At the r²SCAN level, LaAgAl3 in #119 shows a ΔHf of -0.45 eV per atom.
At the r2SCAN+rVV10 level, CuAuTe in #12 shows an electric field gradient Vzz at Cu of -1.37 ×10²¹ V/m², a Cu quadrupolar asymmetry parameter ηQ of 0.34, an absolute value of the nuclear quadrupole coupling constant of copper of 7.30 MHz, a max. NQR freq. (Cu) of 3.72 MHz, an electric field gradient Vzz at Te of -15.2 ×10²¹ V/m² and a Te quadrupolar asymmetry parameter ηQ of 0.54.